Simulation summary

compound  space group  system  method  result
Ti4PtNi3Si4  Pm  -  r2SCAN  lattice parameter a 6.189 Å; b 3.677 Å; lattice constant c 7.077 Å
NbSnS2  P63/mmc, No. 194  substitutional Ga on the Sn site, site fraction 1/8  PBE  lattice parameter a 3.341 Å; lattice constant c 17.52 Å; mean dopant–neighbour distance over the 2 closest atoms 2.805 Å; relative change in volume per atom -0.509 %